At the r2SCAN meta-GGA level, the Ca-Ir-Sn compound Ca2IrSn2 [No. 12] shows a colour CIELAB (L*) of 71, a colour CIELAB (a*) of 2, a colour CIELAB (b*) of -3 and a colour CIELAB (C*) of 4.

According to r2SCAN+U, the cesium thallium uranium chloride CsTlUCl6 [No. 163] has a mean Bader charge (Cs) of 0.90 e, a mean Bader charge (Tl) of 0.81 e, a mean Bader charge (U) of 2.43 e and a mean Bader charge (Cl) of -0.69 e.

According to r2SCAN meta-GGA, La2YNi2B2N3 [I4/mmm] has a field gradient Vzz (Y) of -4.33 ×10²¹ V/m², a field gradient's asymmetry (Y) of 0.00, a field gradient Vzz (Ni) of 2.10 ×10²¹ V/m², a field gradient's asymmetry (Ni) of 0.00, a quadrupole coupling size (Ni) of 8.24 MHz and a highest NQR line (Ni) of 4.12 MHz.

At the r2SCAN meta-GGA level, Ba2AgBiO6 [Fm-3m] shows a states at Fermi level with spin-orbit coupling of 0.26 per eV per atom.